Computed values

We ran HSE06 (partly with r²SCAN force constants) + T-matrix and Boltzmann transport on Ta incorporated on the Ga sublattice (TaGa) in IGZO (ZnInGaO4) (space group R3m) (modeled as ordered, q = +2 defects at 1E20/cm³, no phonon scattering by electrons or holes) (remark: the same calculation in r2SCAN missed its lab check on dopants that give free carriers; the real, disordered material conducts heat much less well) and found that its mean phonon-defect scattering rate from the mass change alone (1.5 THz) is 1.8 ns⁻¹.